Calculated properties

Within GGA-PBEsol, ordered In0.5Ga0.5Sb0.5P0.5 in Cm is found to have a ΔE_mix vs. P3m1 InGaSb2 and P3m1 InGaP2 of 3.643 meV per atom.